PBEsol+U gives GdTlSe2 in R-3m a largest single-site spin moment (m_max) of 6.877 μ_B.

LDA+U gives manganese gallate in I-4 a largest single-site spin moment (m_max) of 4.614 μ_B. In the lab, MnGa2O4 (cubic, Fd-3m) shows an ordered moment of 3.6 μB (for Mn, 4.2 K).

r2SCAN gives SrAgCrTe3(010) surface in P21/m (d_slab = 8.4 Å) a largest single-site spin moment (m_max) of 3.429 μ_B.

r2SCAN gives SrCu3O4 in Cmmm a largest single-site spin moment (m_max) of 0.573 μ_B.